Crystal & Space group & Case & Theory & E$_{vac}$ − E$_F$ [eV] \\
\hline
CuPtHf$_2$ & - & (110)-oriented film, slab thickness of about 9 Å & PBE & 4.0 \\
(100)-oriented V$_2$Nb$_2$CN$_3$ surface & Imm2 & 5.7 Å slab & r²SCAN & 4.1 \\